{"formula": "PdCo₅NiAgIn₄", "sg": "Pmm2", "xc": "SevenNet-0 (machine-learned potential)", "remark": "doubtful: the cell and its end members may not have kept one structure", "energy of mixing from PdNi6AgIn4 and PdCo6AgIn4 in the Pmm2 structure [meV/atom]": 16.74}